{"formula": "gallium arsenide/InxAl1−xP (x = 0.875) heterostructure, strained to GaAs (001)", "xc": "HSE06+SOC", "conduction band offset of In0.875Al0.125P with respect to GaAs [eV]": 0.018, "valence band offset of GaAs with respect to In0.875Al0.125P [eV]": 0.394, "computed band gap of GaAs [eV]": 1.304, "computed band gap of In0.875Al0.125P [eV]": 1.716}